Q: What does r2SCAN+rVV10 shifted to the HSE06 gap give for CsKZnCl4 (space group P21/m)?
A: The direct optical absorption onset E$_{onset}$ at 1 μm⁻¹ is 6.16 eV, the calculated absorption onset relative to the band gap is 0.09 eV, the direct optical absorption onset E$_{onset}$ at 10 μm⁻¹ is 6.87 eV, the linear absorption coefficient (direct transitions, 589 nm) is 0.00 per μm and the ideal solar cell efficiency η (thickness L = 0.5 μm, direct absorption) is 0.0 %.

Q: What does r2SCAN+rVV10 shifted to the HSE06 gap give for C$_{16}$H$_{13}$NO$_4$S (space group P$\bar{1}$, triclinic)?
A: The direct optical absorption onset E$_{onset}$ at 1 μm⁻¹ is 3.56 eV, the calculated absorption onset relative to the band gap is 0.12 eV, the direct optical absorption onset E$_{onset}$ at 10 μm⁻¹ is 3.56 eV, the linear absorption coefficient (direct transitions, 589 nm) is 0.00 per μm and the ideal solar cell efficiency η (thickness L = 0.5 μm, direct absorption) is 1.0 %.

Q: What does r2SCAN+rVV10 shifted to the HSE06 gap give for KCuPu$_2$Cl$_8$ (space group P$\bar{1}$, triclinic)?
A: The direct optical absorption onset E$_{onset}$ at 1 μm⁻¹ is 2.83 eV, the calculated absorption onset relative to the band gap is 0.07 eV, the direct optical absorption onset E$_{onset}$ at 10 μm⁻¹ is 3.63 eV, the linear absorption coefficient (direct transitions, 589 nm) is 0.00 per μm and the ideal solar cell efficiency η (thickness L = 0.5 μm, direct absorption) is 6.4 %.

Q: What does r2SCAN shifted to the HSE06 gap give for Ba$_2$TcF$_8$ (space group C2/m, monoclinic)?
A: The direct optical absorption onset E$_{onset}$ at 1 μm⁻¹ is 6.29 eV, the calculated absorption onset relative to the band gap is 1.99 eV, the direct optical absorption onset E$_{onset}$ at 10 μm⁻¹ is 7.31 eV, the linear absorption coefficient (direct transitions, 589 nm) is 0.00 per μm and the ideal solar cell efficiency η (thickness L = 0.5 μm, direct absorption) is 0.0 %.

Task: estimate the r2SCAN+U shifted to the HSE06 gap result for CsMgMoF6 (space group Imma).
Answer: direct optical absorption onset E$_{onset}$ at 1 μm⁻¹ 4.88 eV, calculated absorption onset relative to the band gap 0.95 eV, direct optical absorption onset E$_{onset}$ at 10 μm⁻¹ 7.92 eV, linear absorption coefficient (direct transitions, 589 nm) 0.00 per μm and ideal solar cell efficiency η (thickness L = 0.5 μm, direct absorption) 0.0 %

Q: What does r2SCAN+U shifted to the HSE06 gap give for Tl$_2$Mn(H$_2$P$_2$O$_7$)$_2$·2H$_2$O (space group P$\bar{1}$, triclinic)?
A: The direct optical absorption onset E$_{onset}$ at 1 μm⁻¹ is 5.30 eV, the calculated absorption onset relative to the band gap is 0.26 eV, the direct optical absorption onset E$_{onset}$ at 10 μm⁻¹ is 6.83 eV, the linear absorption coefficient (direct transitions, 589 nm) is 0.00 per μm and the ideal solar cell efficiency η (thickness L = 0.5 μm, direct absorption) is 0.0 %.

Q: What does r2SCAN shifted to the HSE06 gap give for ordered SrHf$_{0.25}$Ti$_{0.75}$O$_3$ (space group Cmmm, orthorhombic)?
A: The direct optical absorption onset E$_{onset}$ at 1 μm⁻¹ is 3.94 eV, the calculated absorption onset relative to the band gap is 0.54 eV, the direct optical absorption onset E$_{onset}$ at 10 μm⁻¹ is 4.32 eV, the linear absorption coefficient (direct transitions, 589 nm) is 0.00 per μm and the ideal solar cell efficiency η (thickness L = 0.5 μm, direct absorption) is 0.2 %.

Q: What does r2SCAN+rVV10 shifted to the HSE06 gap give for C14H17FO4 (space group P-1)?
A: The direct optical absorption onset E$_{onset}$ at 1 μm⁻¹ is 4.72 eV, the calculated absorption onset relative to the band gap is 0.03 eV, the direct optical absorption onset E$_{onset}$ at 10 μm⁻¹ is 5.36 eV, the linear absorption coefficient (direct transitions, 589 nm) is 0.00 per μm and the ideal solar cell efficiency η (thickness L = 0.5 μm, direct absorption) is 0.0 %.

Task: estimate the r2SCAN+U+rVV10 shifted to the HSE06 gap result for TlMn$_2$InBr$_8$ (space group C2/m, monoclinic).
Answer: direct optical absorption onset E$_{onset}$ at 1 μm⁻¹ 3.12 eV, calculated absorption onset relative to the band gap 0.10 eV, direct optical absorption onset E$_{onset}$ at 10 μm⁻¹ 3.67 eV, linear absorption coefficient (direct transitions, 589 nm) 0.00 per μm and ideal solar cell efficiency η (thickness L = 0.5 μm, direct absorption) 3.4 %

Q: What does r2SCAN shifted to the HSE06 gap+SOC give for LiYb$_2$Cl$_5$ (space group C2/c, monoclinic)?
A: The direct optical absorption onset E$_{onset}$ at 1 μm⁻¹ is 3.43 eV, the calculated absorption onset relative to the band gap is 0.20 eV, the direct optical absorption onset E$_{onset}$ at 10 μm⁻¹ is 3.90 eV, the linear absorption coefficient (direct transitions, 589 nm) is 0.00 per μm and the ideal solar cell efficiency η (thickness L = 0.5 μm, direct absorption) is 1.6 %.

Q: What does r2SCAN shifted to the HSE06 gap give for Zn$_3$BeO$_4$ (space group I$\bar{4}$2m, tetragonal)?
A: The direct optical absorption onset E$_{onset}$ at 1 μm⁻¹ is 3.41 eV, the calculated absorption onset relative to the band gap is 0.02 eV, the direct optical absorption onset E$_{onset}$ at 10 μm⁻¹ is 4.16 eV, the linear absorption coefficient (direct transitions, 589 nm) is 0.00 per μm and the ideal solar cell efficiency η (thickness L = 0.5 μm, direct absorption) is 1.6 %.

Q: What does r2SCAN+rVV10 shifted to the HSE06 gap give for NaTcCl$_4$ (space group P$\bar{1}$, triclinic)?
A: The direct optical absorption onset E$_{onset}$ at 1 μm⁻¹ is 3.00 eV, the calculated absorption onset relative to the band gap is 0.05 eV, the direct optical absorption onset E$_{onset}$ at 10 μm⁻¹ is 3.01 eV, the linear absorption coefficient (direct transitions, 589 nm) is 0.00 per μm and the ideal solar cell efficiency η (thickness L = 0.5 μm, direct absorption) is 4.3 %.